DFT results

In-Zn-O in the amorphous phase (In:Zn at. ratio 2:1), O atom (bonded to 3 In and 1 Zn; 2.99 Å from the defect) at an O vacancy with one H 3.1 Å away (charge -1; as H on metal; the missing O was bonded to 3 In; the metals nearest to the vacant site are In at 1.5 Å, In at 2.1 Å, In at 2.4 Å, Zn at 2.4 Å and In at 3.6 Å) by r2SCAN (remark: not checked against measurements; a learned potential made the glass; it may ionize in a larger cell; metals trap two of the electrons, and in HSE06 such forms are almost never as stable as charge +1; includes a lasting rearrangement of the glass; without the cell's charged background, about 0.2 eV higher per unit of positive charge; with the core hole its sign may differ) -> initial-state O 1s binding energy relative to the average for oxygen in the defect-free film 0.18 eV, O 1s BE shift (initial state only, same atom, defective minus pristine) -0.06 eV
amorphous InGaZnO4 (cooled at 3 K/ps), O atom (bonded to 2 In and 1 Ga; 2.89 Å from the defect) at an O vacancy holding one H (charge +1; as H on metal; the missing O was bonded to 2 In and 2 Zn; nearest metals Zn at 1.9 Å, In at 2.0 Å, Zn at 2.3 Å, In at 2.4 Å and Ga at 3.4 Å) by r2SCAN (remark: not checked against measurements; a learned potential made the glass; without the cell's charged background, about 0.2 eV higher per unit of positive charge; with the core hole its sign may differ) -> initial-state O 1s binding energy relative to the average for oxygen in the defect-free film -0.14 eV, O 1s BE shift (initial state only, same atom, defective minus pristine) 0.08 eV
amorphous oxide with a metal composition of In:Ga:Zn = 5:1:3, O atom (bonded to 2 In and 2 Zn; 2.95 Å from the defect) at interstitial H (charge -1; as H on metal; nearest metals In at 1.8 Å, In at 1.9 Å, Zn at 2.7 Å, Zn at 3.4 Å and In at 3.4 Å) by r2SCAN (remark: not checked against measurements; a learned potential made the glass; usually not the lowest form at this charge; includes a lasting rearrangement of the glass; without the cell's charged background, about 0.2 eV higher per unit of positive charge; with the core hole its sign may differ) -> initial-state O 1s binding energy relative to the average for oxygen in the defect-free film 0.06 eV, O 1s BE shift (initial state only, same atom, defective minus pristine) 0.34 eV
amorphous oxide with a metal composition of In:Ga:Zn = 3:1:1, O atom (bonded to 3 In and 1 Zn; 3.37 Å from the defect) at interstitial H (charge +1; as a hydroxyl; nearest metals In at 2.5 Å, Ga at 2.6 Å, In at 2.7 Å, In at 2.7 Å and In at 2.7 Å) by r2SCAN (remark: not checked against measurements; a learned potential made the glass; without the cell's charged background, about 0.2 eV higher per unit of positive charge; with the core hole its sign may differ) -> initial-state O 1s binding energy relative to the average for oxygen in the defect-free film 0.15 eV, O 1s BE shift (initial state only, same atom, defective minus pristine) 0.26 eV
In-Ga-O in the amorphous phase (In:Ga at. ratio 1:1), O atom (bonded to 1 In and 2 Ga; 3.15 Å from the defect) at an O vacancy (charge +2; the missing O was bonded to 2 In and 1 Ga; nearest metals In at 2.1 Å, In at 2.7 Å, Ga at 3.0 Å, Ga at 3.0 Å and Ga at 3.2 Å) by r2SCAN (remark: not checked against measurements; a learned potential made the glass; includes a lasting rearrangement of the glass; without the cell's charged background, about 0.2 eV higher per unit of positive charge; with the core hole its sign may differ) -> initial-state O 1s binding energy relative to the average for oxygen in the defect-free film -0.33 eV, O 1s BE shift (initial state only, same atom, defective minus pristine) 0.16 eV
In-Zn-O in the amorphous phase (In:Zn at. ratio 1:1), O atom (bonded to 2 In and 2 Zn; to 1 In and 2 Zn without the defect; 2.65 Å from the defect) at interstitial H (charge -1; as H on metal; nearest metals Zn at 1.6 Å, In at 2.0 Å, In at 2.7 Å, Zn at 2.7 Å and Zn at 2.8 Å) by r2SCAN (remark: not checked against measurements; a learned potential made the glass; usually not the lowest form at this charge; includes a lasting rearrangement of the glass; without the cell's charged background, about 0.2 eV higher per unit of positive charge; with the core hole its sign may differ) -> initial-state O 1s binding energy relative to the average for oxygen in the defect-free film -0.37 eV, O 1s BE shift (initial state only, same atom, defective minus pristine) 0.03 eV
amorphous In-Ga-Zn oxide (In:Ga:Zn = 5:1:6), O atom (bonded to 1 In and 3 Zn; 3.09 Å from the defect) at two interstitial H from a split H2 (charge 0; as one H on metal and a hydroxyl; the metals nearest to either H are Zn at 1.7 Å, Zn at 1.8 Å, In at 2.7 Å, Zn at 2.7 Å and Zn at 2.7 Å) by r2SCAN (remark: not checked against measurements; a learned potential made the glass; with the core hole its sign may differ) -> initial-state O 1s binding energy relative to the average for oxygen in the defect-free film 0.26 eV, O 1s BE shift (initial state only, same atom, defective minus pristine) 0.04 eV
amorphous oxide with a metal composition of In:Ga:Zn = 3:1:2, O atom (bonded to 2 In and 2 Zn; 3.10 Å from the defect) at two interstitial H from a split H2 (charge 0; as one H on metal and a hydroxyl; the metals nearest to either H are Zn at 1.6 Å, Zn at 1.9 Å, Ga at 2.3 Å, Zn at 2.5 Å and In at 2.7 Å) by r2SCAN (remark: not checked against measurements; a learned potential made the glass; includes a lasting rearrangement of the glass; with the core hole its sign may differ) -> initial-state O 1s binding energy relative to the average for oxygen in the defect-free film 0.37 eV, O 1s BE shift (initial state only, same atom, defective minus pristine) 0.04 eV
amorphous oxide with a metal composition of In:Ga:Zn = 1:4:1, O atom (bonded to 2 Ga and 1 Zn; 3.57 Å from the defect) at interstitial H (charge -1; as a hydroxyl; nearest metals In at 2.4 Å, Ga at 2.5 Å, Ga at 2.7 Å, In at 2.8 Å and In at 2.8 Å) by r2SCAN (remark: not checked against measurements; a learned potential made the glass; metals trap two of the electrons, and in HSE06 such forms are almost never as stable as charge +1; includes a lasting rearrangement of the glass; without the cell's charged background, about 0.2 eV higher per unit of positive charge; with the core hole its sign may differ) -> initial-state O 1s binding energy relative to the average for oxygen in the defect-free film -0.21 eV, O 1s BE shift (initial state only, same atom, defective minus pristine) 0.39 eV
amorphous oxide with a metal composition of In:Ga:Zn = 1:2:1, O atom (bonded to 1 Ga and 2 Zn; 2.74 Å from the defect) at interstitial H (charge -1; as H on metal; nearest metals Ga at 1.6 Å, In at 2.1 Å, Zn at 2.9 Å, Zn at 3.4 Å and Zn at 3.4 Å) by r2SCAN (remark: not checked against measurements; a learned potential made the glass; usually not the lowest form at this charge; includes a lasting rearrangement of the glass; without the cell's charged background, about 0.2 eV higher per unit of positive charge; with the core hole its sign may differ) -> initial-state O 1s binding energy relative to the average for oxygen in the defect-free film -0.40 eV, O 1s BE shift (initial state only, same atom, defective minus pristine) 0.06 eV
amorphous oxide with a metal composition of In:Ga:Zn = 3:2:1, O atom (bonded to 2 In and 1 Ga; 3.96 Å from the defect) at an O vacancy holding one H (charge -1; as H on metal; the missing O was bonded to 1 In, 2 Ga and 1 Zn; nearest metals Ga at 1.8 Å, In at 1.9 Å, Ga at 2.3 Å, Zn at 2.3 Å and Ga at 3.5 Å) by r2SCAN (remark: not checked against measurements; a learned potential made the glass; metals trap two of the electrons, and in HSE06 such forms are almost never as stable as charge +1; without the cell's charged background, about 0.2 eV higher per unit of positive charge; with the core hole its sign may differ) -> initial-state O 1s binding energy relative to the average for oxygen in the defect-free film -0.58 eV, O 1s BE shift (initial state only, same atom, defective minus pristine) 0.06 eV
In-Ga-O in the amorphous phase (In:Ga at. ratio 2:1), O atom (bonded to 2 In and 1 Ga; 3.02 Å from the defect) at an O vacancy with one H 4.1 Å away (charge -1; as H on metal; the missing O was bonded to 1 In and 2 Ga; the metals nearest to the vacant site are In at 1.6 Å, In at 1.6 Å, In at 2.9 Å, In at 3.2 Å and Ga at 3.5 Å) by r2SCAN (remark: not checked against measurements; a learned potential made the glass; metals trap two of the electrons, and in HSE06 such forms are almost never as stable as charge +1; without the cell's charged background, about 0.2 eV higher per unit of positive charge; with the core hole its sign may differ) -> initial-state O 1s binding energy relative to the average for oxygen in the defect-free film -0.21 eV, O 1s BE shift (initial state only, same atom, defective minus pristine) -0.22 eV
In-Zn-O in the amorphous phase (In:Zn at. ratio 1:5), O atom (bonded to 4 Zn; 2.69 Å from the defect) at interstitial H (charge -1; as H on metal; nearest metals Zn at 1.6 Å, Zn at 1.9 Å, Zn at 2.1 Å, Zn at 3.0 Å and Zn at 3.1 Å) by r2SCAN (remark: not checked against measurements; a learned potential made the glass; usually not the lowest form at this charge; without the cell's charged background, about 0.2 eV higher per unit of positive charge; with the core hole its sign may differ) -> initial-state O 1s binding energy relative to the average for oxygen in the defect-free film -0.46 eV, O 1s BE shift (initial state only, same atom, defective minus pristine) -0.11 eV
amorphous Ga-Zn oxide (Ga:Zn = 2:1), O atom (bonded to 2 Ga and 2 Zn; to 1 Ga and 2 Zn without the defect; 3.29 Å from the defect) at an O vacancy holding one H (charge -1; as H on metal; the missing O was bonded to 3 Ga; nearest metals Ga at 1.2 Å, Ga at 1.8 Å, Ga at 2.8 Å, Ga at 2.9 Å and Zn at 3.5 Å) by r2SCAN (remark: not checked against measurements; a learned potential made the glass; metals trap two of the electrons; without the cell's charged background, about 0.2 eV higher per unit of positive charge; with the core hole its sign may differ) -> initial-state O 1s binding energy relative to the average for oxygen in the defect-free film -0.06 eV, O 1s BE shift (initial state only, same atom, defective minus pristine) 0.20 eV
amorphous Ga-Zn oxide (Ga:Zn = 1:2), O atom (bonded to 4 Zn; 3.18 Å from the defect) at interstitial H (charge -1; as H on metal; nearest metals Ga at 1.7 Å, Zn at 1.7 Å, Ga at 2.6 Å, Zn at 2.9 Å and Zn at 3.3 Å) by r2SCAN (remark: not checked against measurements; a learned potential made the glass; usually not the lowest form at this charge; without the cell's charged background, about 0.2 eV higher per unit of positive charge; with the core hole its sign may differ) -> initial-state O 1s binding energy relative to the average for oxygen in the defect-free film 0.01 eV, O 1s BE shift (initial state only, same atom, defective minus pristine) 0.18 eV
amorphous In-Ga oxide (In:Ga = 1:2), O atom (bonded to 3 In and 1 Ga; 3.84 Å from the defect) at interstitial H (charge -1; as a hydroxyl; nearest metals Ga at 2.4 Å, In at 2.7 Å, Ga at 2.8 Å, Ga at 3.1 Å and Ga at 3.2 Å) by r2SCAN (remark: not checked against measurements; a learned potential made the glass; metals trap two of the electrons, and in HSE06 such forms are almost never as stable as charge +1; includes a lasting rearrangement of the glass; without the cell's charged background, about 0.2 eV higher per unit of positive charge; with the core hole its sign may differ) -> initial-state O 1s binding energy relative to the average for oxygen in the defect-free film -0.43 eV, O 1s BE shift (initial state only, same atom, defective minus pristine) -0.17 eV
amorphous In-Ga-Zn oxide (In:Ga:Zn = 1:3:6), O atom (bonded to 2 Ga and 1 Zn; 3.40 Å from the defect) at an O vacancy with one H 4.2 Å away (charge -1; as H on metal; the missing O was bonded to 1 Ga and 3 Zn; the metals nearest to the vacant site are Zn at 1.4 Å, Zn at 1.4 Å, Zn at 1.6 Å, Zn at 3.4 Å and Zn at 3.4 Å) by r2SCAN (remark: not checked against measurements; a learned potential made the glass; metals trap two of the electrons, and in HSE06 such forms are almost never as stable as charge +1; without the cell's charged background, about 0.2 eV higher per unit of positive charge; with the core hole its sign may differ) -> initial-state O 1s binding energy relative to the average for oxygen in the defect-free film -0.44 eV, O 1s BE shift (initial state only, same atom, defective minus pristine) -0.09 eV
amorphous Ga<sub>2</sub>O<sub>3</sub> (a-Ga<sub>2</sub>O<sub>3</sub>), O atom (bonded to 3 Ga; 2.81 Å from the defect) at interstitial H (charge +1; as a hydroxyl; nearest metals Ga at 2.5 Å, Ga at 2.5 Å, Ga at 2.6 Å, Ga at 2.8 Å and Ga at 2.8 Å) by r2SCAN (remark: not checked against measurements; a learned potential made the glass; without the cell's charged background, about 0.2 eV higher per unit of positive charge; with the core hole its sign may differ) -> initial-state O 1s binding energy relative to the average for oxygen in the defect-free film -0.31 eV, O 1s BE shift (initial state only, same atom, defective minus pristine) 0.07 eV
amorphous oxide with a metal composition of In:Ga:Zn = 2:3:1, O atom (bonded to 1 In and 2 Ga; 2.84 Å from the defect) (the higher in shift of 2 such) at an O vacancy holding two H (charge 0; as two H on metals; the missing O was bonded to 1 In and 2 Ga; nearest metals Ga at 1.8 Å, In at 2.2 Å, Ga at 2.4 Å, Ga at 3.4 Å and Ga at 3.8 Å) by r2SCAN (remark: not checked against measurements; a learned potential made the glass; with the core hole its sign may differ) -> initial-state O 1s binding energy relative to the average for oxygen in the defect-free film 0.20 eV, O 1s BE shift (initial state only, same atom, defective minus pristine) -0.06 eV
Ga-Zn-O in the amorphous phase (Ga:Zn at. ratio 1:5), O atom (bonded to 4 Zn; 3.33 Å from the defect) at interstitial H (charge -1; as a hydroxyl; nearest metals Zn at 2.5 Å, Zn at 2.6 Å, Zn at 2.7 Å, Zn at 2.8 Å and Zn at 2.9 Å) by r2SCAN (remark: not checked against measurements; a learned potential made the glass; metals trap two of the electrons, and in HSE06 such forms are almost never as stable as charge +1; includes a lasting rearrangement of the glass; without the cell's charged background, about 0.2 eV higher per unit of positive charge; with the core hole its sign may differ) -> initial-state O 1s binding energy relative to the average for oxygen in the defect-free film -0.27 eV, O 1s BE shift (initial state only, same atom, defective minus pristine) -0.43 eV
Ga-Zn-O in the amorphous phase (Ga:Zn at. ratio 5:1), O atom (bonded to 3 Ga; 2.87 Å from the defect) at interstitial H (charge -1; as a hydroxyl; nearest metals Zn at 2.5 Å, Ga at 2.5 Å, Ga at 2.5 Å, Ga at 2.6 Å and Ga at 2.8 Å) by r2SCAN (remark: not checked against measurements; a learned potential made the glass; metals trap two of the electrons; includes a lasting rearrangement of the glass; without the cell's charged background, about 0.2 eV higher per unit of positive charge; with the core hole its sign may differ) -> initial-state O 1s binding energy relative to the average for oxygen in the defect-free film -0.28 eV, O 1s BE shift (initial state only, same atom, defective minus pristine) -0.05 eV
In-Ga-O in the amorphous phase (In:Ga at. ratio 3:1), O atom (neighbours Ga at 1.85 Å (which has 5 O), In at 2.05 Å (5 O), In at 2.12 Å (5 O); 2.39 Å from the defect) at an O vacancy (charge +2; the missing O was bonded to 3 In and 1 Ga; nearest metals In at 2.2 Å, Ga at 2.2 Å, In at 2.3 Å, In at 2.5 Å and In at 3.3 Å) by r2SCAN (remark: not checked against measurements; a learned potential made the glass; the structure isn't a minimum in HSE06; without the cell's charged background, about 0.2 eV higher per unit of positive charge; with the core hole its sign may differ) -> initial-state O 1s binding energy relative to the average for oxygen in the defect-free film 0.33 eV, O 1s BE shift (initial state only, same atom, defective minus pristine) 0.93 eV
Ga-Zn-O in the amorphous phase (Ga:Zn at. ratio 1:1), O atom (bonded to 4 Zn; 2.91 Å from the defect) at an O vacancy (charge 0; the missing O was bonded to 1 Ga and 3 Zn; nearest metals Zn at 1.6 Å, Ga at 1.6 Å, Zn at 1.8 Å, Ga at 3.0 Å and Zn at 3.0 Å) by r2SCAN (remark: not checked against measurements; a learned potential made the glass; with the core hole its sign may differ) -> initial-state O 1s binding energy relative to the average for oxygen in the defect-free film 0.46 eV, O 1s BE shift (initial state only, same atom, defective minus pristine) 0.04 eV
amorphous oxide with a metal composition of In:Ga:Zn = 2:1:2, O atom (bonded to 1 In and 2 Ga; 3.69 Å from the defect) at interstitial H (charge +1; as a hydroxyl; nearest metals In at 2.6 Å, In at 2.7 Å, Ga at 2.7 Å, In at 2.8 Å and In at 3.0 Å) by r2SCAN (remark: not checked against measurements; a learned potential made the glass; without the cell's charged background, about 0.2 eV higher per unit of positive charge; with the core hole its sign may differ) -> initial-state O 1s binding energy relative to the average for oxygen in the defect-free film 0.13 eV, O 1s BE shift (initial state only, same atom, defective minus pristine) -0.10 eV